| formula | space group | method | formation energy [eV/atom] |
|---|---|---|---|
| K2Li2(SeO3)(SeO4) | P1 | r2SCAN | -1.57 |